r2SCAN+rVV10//rev-vdW-DF2 predicts that the reaction CNH2* → NH2* + C* on Rh(111) (remark: not checked against measurements; the slab's lower magnetic state isn't used) has a ΔE_rxn (species adsorbed separately) of 0.15 eV.
rev-vdW-DF2 predicts that the surface reaction RuO(C₆H₆)_ads → RuO_ads + C₆H₆_ads over Ru(101̄1) (remark: this method puts whole depositions too far uphill) has a ΔE_rxn (species adsorbed separately) of -0.39 eV.
rev-vdW-DF2 predicts that the reaction CH2CHCH* → C2H2* + CH2* on Si-terminated MnP-type RhSi(011) (axes b < a < c) (remark: not checked against measurements) has a ΔE_rxn (species adsorbed separately) of 0.66 eV.
ωB97M-V//r2SCAN+rVV10 predicts that the reaction Mo(CO)6 → Mo(CO)5* + CO at a full inhibitor layer of trimethoxy(phenyl)silane (bound by SiPh(OMe)3 + H* → SiC8H11O2* + CH4O; 2.1 per nm²) on a-SiO₂ with an OH site density of 4.1 sites/nm² (surface cell area 1.45 nm²) (remark: not checked against measurements; one patch of a glass that a learned potential made; the slab has a lower form) has a reaction energy to the adsorbed products, relative to the separated reactants of 0.90 eV and an energy of the separated products relative to the separated reactants of 0.38 eV.
HSE06-D3(BJ)//r2SCAN+rVV10 predicts that the etch step (*Si)GeH(OH)2 → *SiH + Ge(OH)2(g) (Ge(OH)2 leaving) on mono-H-terminated Si(111), one H per top-layer Si (1.15 nm² supercell) (remark: not checked against measurements) has a reaction energy with the adsorbed products as the final state of 0.56 eV.
optB88-vdW//rev-vdW-DF2 predicts that the reaction SiH3OC(CH3)(CHC(CH3)(O))* → acac* + SiH3* on Mo(110) (acac: acetylacetonate) (remark: not checked against measurements; a lower, chelated state may have been missed) has a ΔE_rxn (species adsorbed separately) of -0.65 eV.
rev-vdW-DF2//r2SCAN+rVV10 gives the reaction AlMe3 → AlMe2* + Me* (AlMe3 = trimethylaluminium) at a full inhibitor layer of (dimethylamino)trimethylsilane (bound by SiMe3(NMe2) → SiC5H14N* + ½ H2; 2.0 per nm²) on clean (110) surface of tungsten (surface cell area 1.48 nm²) (remark: not checked against measurements) a reaction energy to the adsorbed products, relative to the separated reactants of -1.28 eV.
r2SCAN+rVV10//rev-vdW-DF2 gives dissociation of H from adsorbed BHOC(CF₃)(CHC(CF₃)(O)), leaving BOC(CF₃)(CHC(CF₃)(O))* with H* also adsorbed, at Ir(111) (remark: not checked against measurements) a ΔE_rxn (species adsorbed separately) of -0.73 eV.
r2SCAN+rVV10 gives the reaction O-H* + O-Hf(MeCp)2(OMe)* → (O)2Hf(MeCp)2* + MeOH (later ligand exchange; following O-H* + Hf(MeCp)2Me(OMe) → O-Hf(MeCp)2(OMe)* + CH4; the grafted Hf is bonded to one O of the surface) on hydroxylated m-HfO₂(1̄11) (2.3 terminal OH nm⁻², 2.3 bridging OH nm⁻²) (1.31 nm² supercell) (remark: not checked against measurements) a best-site reaction energy, products separated of 1.69 eV.
r2SCAN+rVV10//rev-vdW-DF2 gives MoO₂Br* → MoOBr* + O* on the Si-terminated (101̄1) surface of hexagonal MoSi₂ (remark: this method puts whole depositions too far uphill) a ΔE_rxn (species adsorbed separately) of -0.02 eV.
rev-vdW-DF2 predicts that dissociation of adsorbed SiHI₃ into SiI₃* and H* on Si-terminated NiSi₂(111) (remark: not checked against measurements) has a ΔE_rxn (species adsorbed separately) of -0.98 eV.
RPBE//rev-vdW-DF2 predicts that the reaction SiI2OCH(CH3)2* → CH3CH(CH3)O* + SiI2* on Si-terminated C49-TiSi2(021) (axes a < c < b) (remark: not checked against measurements; an adsorbate has partly split) has a ΔE_rxn (species adsorbed separately) of -0.22 eV.
ωB97M-V//r2SCAN+rVV10 gives the reaction N-H* + GeCl4 → N-GeCl3* + HCl on amorphous Si2N2O with 1.7 NH2, 3.4 OH and 3.4 NH per nm² (1.18 nm² cell) (remark: not checked against measurements; its edge-sharing tetrahedra may be unusually reactive; one patch of a glass that a learned potential made; the slab has a lower form) a reaction energy to the adsorbed products, relative to the separated reactants of -0.41 eV, an energy of the separated products relative to the separated reactants of -0.03 eV and an energy required to desorb the gaseous product of 0.37 eV.
r2SCAN+rVV10 predicts that the etch step HF(g) → F (on 1 Ga) + H (on 1 N) (HF splitting its H-F bond, starting over Ga and N) on clean GaN(101̄0) surface (cell area 0.99 nm²) (remark: not checked against measurements) has a product energy relative to the separated reactants of -2.79 eV.
HSE06-D3(BJ)//r2SCAN+rVV10 gives the reaction [C2H5O]* + Hf(NMe2)4 → NMe2* + [C2H5O]Hf(NMe2)3 (Hf(NMe2)4 = tetrakis(dimethylamido)hafnium) at a full inhibitor layer of ethanol (bound by EtOH + OH* → C2H5O* + H2O; 5.4 per nm²) on a-Al₂O₃ with an OH site density of 7.2 sites/nm² (surface cell area 1.11 nm²) (remark: not checked against measurements; one patch of a glass that a learned potential made; the separated products may be too high; the slab has a lower form) an energy of the separated products relative to the separated reactants of 0.97 eV.
r2SCAN on r2SCAN+rVV10 geometries predicts that the reaction B-C + H2 → B-H + H-C of one molecule with one B-C bond in a-SiBCN containing 8 at.% H (Si₂₈B₂₄N₅₄C₈H₁₀ cell) (at one 1.42 Å bond picked for a low product, with the attacked B bonded to 1 N and 1 C, and the leaving C to 1 B and 2 Si at angles of 117° and 125° to the bond) (remark: the same calculation in r2SCAN+rVV10 missed its lab check on reaction energies; the glass is a bond-switching model; other bonds change too; this glass's gap and easiest reactions may be those of defects; the attacked bond doesn't fully break) has an overall reaction energy from the free gas molecule and guest-free glass to the product (negative if downhill) of -1.16 eV.
optB88-vdW//rev-vdW-DF2 gives the elementary step AlCl* → Al* + Cl* on the Al-terminated (110) surface of Al₃Ti (remark: this method puts whole depositions too far uphill) a ΔE_rxn (species adsorbed separately) of 0.28 eV.
r2SCAN+rVV10 predicts that the reaction PH2* → PH* + H* (decomposition of an adsorbed fragment; the group's H moves to a surface Ge atom that is two bonds from its site, and its P atom bonds to a surface Ge atom that is two bonds from its site) at the two atoms of one dimer (Ge-PH2 and Ge-H) on otherwise clean Ge(001)-2×1 with an in-plane strain of −1.5% (2.48 nm² supercell) (remark: not checked against measurements) has a best-site reaction energy to the product, among the sites sampled of 0.01 eV.
RPBE//rev-vdW-DF2 predicts that the reaction Ti(CH3CH(CH2)CH3)(N(CH3)2)2Cl* + H* → Ti(N(CH3)2)2Cl* + CH3CH(CH3)CH3* on Al-terminated γ-TiAl(110) (remark: this method puts whole depositions too far uphill) has a ΔE_rxn (species adsorbed separately) of -1.24 eV.
RPBE//rev-vdW-DF2 predicts that the loss of one H atom from adsorbed C₂H₂ to the Ni/Si-terminated NiSi(111) surface, leaving CHC* and H* (remark: not checked against measurements) has a ΔE_rxn (species adsorbed separately) of 0.82 eV.
r2SCAN+rVV10//rev-vdW-DF2 gives the formation of NH₂* and HCl* from NH₃* and Cl* on the silicon-terminated TiSi(210) surface (indexed with b < c < a) (remark: not checked against measurements) a ΔE_rxn (species adsorbed separately) of 1.53 eV.
RPBE//r2SCAN+rVV10 predicts that the reaction AlMe2(OiPr) → AlMe2* + OiPr* (AlMe2(OiPr) = isopropoxodimethylaluminium) on bare TiN(100) (1.16 nm² cell) (remark: not checked against measurements; a structure isn't fully relaxed) has a reaction energy to the adsorbed products, relative to the separated reactants of 0.46 eV.
optB88-vdW//rev-vdW-DF2 predicts that the reaction CO2* → CO* + O* on Si-terminated TaSi2(10-12) (remark: not checked against measurements; the surface itself rearranges) has a ΔE_rxn (species adsorbed separately) of -1.57 eV.
PBE0-D3(BJ) on r2SCAN+rVV10 geometries predicts that the reaction P-O + NH3 → P-NH2 + H-O of one molecule with one P-O bond in Si₂₈B₆P₄O₇₅ glass (a borophosphosilicate with Si, B and P in the atomic proportions 14:3:2) (lowest-lying among such bonds considered) (remark: the same calculation in r2SCAN+rVV10 missed its lab check on reaction energies; the glass is a bond-switching model) has an overall reaction energy from the free gas molecule and guest-free glass to the product (negative if downhill) of -0.66 eV.
optB88-vdW//rev-vdW-DF2 gives the elementary step CCHCHCHCC* + * → CHCHCHC* + C2* on tetragonal WSi₂(112) with Si termination (remark: not checked against measurements) a ΔE_rxn (species adsorbed separately) of 0.80 eV.
rev-vdW-DF2 predicts that the elementary step CH₂CH* + * → CH₂C* + H* on Co(0001) (remark: not checked against measurements) has a ΔE_rxn (species adsorbed separately) of -0.31 eV.
rev-vdW-DF2 gives the surface reaction MoO₂Br₂(ads) → MoOBr₂(ads) + O(ads) on the Mo/N-terminated (001) plane of β-Mo₂N (remark: this method puts whole depositions too far uphill) a ΔE_rxn (species adsorbed separately) of 1.30 eV.
rev-vdW-DF2 on r2SCAN+rVV10 geometries predicts that the reaction Si-O + HBr → Si-Br + H-O of one molecule with one Si-O bond in organosilicate glass (SiCOH) with two methyl groups to three Si (modelled as Si27C18O45H54) (lowest found in a search over such bonds) (remark: the same calculation in r2SCAN+rVV10 missed its lab check on reaction energies; the glass is a bond-switching model) has an overall reaction energy from the free gas molecule and guest-free glass to the product (negative if downhill) of -0.18 eV.
rev-vdW-DF2 gives the elementary step C₂H₂* + * → CHC* + H* on Cu(111) (remark: not checked against measurements) a ΔE_rxn (species adsorbed separately) of 0.64 eV.
r2SCAN+rVV10//rev-vdW-DF2 gives the conversion of adsorbed AlH(CH₃)₂Cl and adsorbed RhCl₂ into adsorbed Al(CH₃)₂Cl and adsorbed RhHCl₂ on Al/Rh-terminated RhAl(110) (remark: this method puts whole depositions too far uphill; a bond is so stretched that an adsorbate may be little more than its pieces) a ΔE_rxn (species adsorbed separately) of 0.35 eV.
optB88-vdW//rev-vdW-DF2 predicts that the loss of one H atom from adsorbed CH₂CHNH₂ to the Al/Ni-terminated NiAl(110) surface, leaving CHCHNH₂* and H* (remark: not checked against measurements) has a ΔE_rxn (species adsorbed separately) of 0.07 eV.
optB88-vdW//rev-vdW-DF2 predicts that the reaction C2* → 2 C* on Si-terminated HfSi(210) (axes b < c < a) (remark: not checked against measurements; the surface itself rearranges) has a ΔE_rxn (species adsorbed separately) of 1.14 eV.